DFT results

1. Fe5Co (Cmmm), (010) surface: r2SCAN γ_surf 2.6 J/m2
2. Hf2TaMn3 (P-3m1), (10-11) surface plane: r2SCAN γ_surf 1.7 J/m2
3. La4Pt2I3 (P-3m1), (0001) surface plane: r2SCAN+rVV10 γ_surf 0.1 J/m2
4. YThCo4B4 (P4/mmm), (103) surface plane, spin polarization neglected: r2SCAN γ_surf 2.2 J/m2